Calculated properties

With r²SCAN+D4, we obtain for rhombohedral Al2In5N3As4 (R3m) a DOS near EF (about ±0.4 eV) of 0.070 states/eV per atom.
Calculations on the (010) surface of BaPt2AsSb (P21/m) (9.3 Å film) with r²SCAN-L (remark: doubtful: the cells may differ in a second way, such as a distortion that only some of them made, so their differences needn't come from the stated change) yield a DOS near EF (about ±0.2 eV) of 0.452 states/eV per atom.
Calculations on tellurobismuthite (bismuth(III) telluride) with r²SCAN+rVV10 yield a cell parameter a of 4.392 angstrom and a c lattice constant of 31.39 angstrom. In the lab, Bi2Te3 (R-3m) shows a = 4.38, c = 30.57 Å.
With DFT (r2SCAN), we obtain for Ge substituting for As (site 3 of 4) in In3GaP2As2 (R3m) (1 in 12) an energy of substitution of 1.5 eV.
With vdW-DF2, we obtain for a Li atom occupying an Au lattice site (Li_Au) in cubic AlAu2Zr3 (Fd-3m) (1 in every 8 substituted) (remark: doubtful) a net spin magnetic moment per cell of 0.458 Bohr magnetons and a largest local magnetic moment (spin contribution) of 0.053 Bohr magnetons.
Calculations on tetragonal FeTa4P (P4/mcc) with vdW-DF2 yield a DOS near EF (about ±0.4 eV) of 0.841 states/eV per atom.
With DFT-PBEsol, we obtain for the (101) surface of Ir2Co (I4/mmm) (10.3 Å film) a work function of 5.0 eV.
Calculations on cubic titanium monoantimonide (P213) with hybrid DFT (HSE06) yield a DOS near EF (about ±0.4 eV) of 0.434 states/eV per atom.
Calculations on orthorhombic NbTaV2O8 (Immm) with DFT (r2SCAN) (remark: doubtful: the run may have ended in a false, metastable or unconverged electronic or spin state) yield a DOS near EF (about ±0.4 eV) of 0.360 states/eV per atom and a spin polarization near EF of 95.34 %.
With DFT-PBEsol, we obtain for a neutral Zn vacancy (V_Zn) in monoclinic ZnPdLa2 (P21/m) (periodic cell with 32 atoms) a DOS near EF (about ±0.4 eV) of 1.028 states/eV per atom.
Calculations on a (100)-oriented surface of tetragonal CuAg3 (P4/nmm) (8.5 Å thick film) with DFT-PBEsol yield a work function of 4.4 eV.
With r²SCAN+SOC, we obtain for a (010)-oriented surface of orthorhombic MoZrN2 (Pnma) (4.5 Å thick film) (remark: doubtful: it includes the strain energy of another functional's geometry) a γ_surf of 2.4 J/m².
With mBEEF, we obtain for the (10-10) surface of PdPtGe (P63mc) (14.2 Å film) a DOS near EF (about ±0.2 eV) of 0.380 states/eV per atom.
With optB88-vdW, we obtain for a (010)-oriented surface of monoclinic TlHClBr (Cm) (7.5 Å thick film) (remark: doubtful: it includes the strain energy of another functional's geometry) a γ_surf of 0.2 J/m².
With BEEF-vdW, we obtain for a Ta atom occupying a Nb lattice site (Ta_Nb) in tetragonal RhIrNb2 (P4/mmm) (1 in every 16 substituted) an energy of substitution of -0.1 eV.
With OFR2, we obtain for a Cl atom occupying an O lattice site (Cl_O) in triclinic La5B2N4O2 (P-1) (1 in every 4 substituted) a DOS near EF (about ±0.4 eV) of 0.275 states/eV per atom.